Crystal, Case, Functional, Remark, H–O separation at the saddle point for the bond that forms [Å], O–Si separation at the saddle point for the bond that forms [Å], O–H separation at the saddle point for the bond that breaks [Å], O–Si separation at the saddle point for the bond that breaks [Å], Lower bound on the imaginary frequency of the transition state [1/cm], Zero-point vibrational energy (ZPVE) correction to the transition-state energy vs separated reactants [eV]
amorphous SiO2 with 4.1 OH per nm², "reaction CH3O3S* + H2O → MeSO3H + OH* at a full inhibitor layer of methanesulfonic acid (bound by MeSO3H + OH* → CH3SO3* + H2O; 3.4 per nm²), 1.45 nm² cell", r2SCAN+rVV10, one patch of a glass that a learned potential made; the slab has a lower form, 1.11, 1.75, 1.31, 1.92, 143, 0.05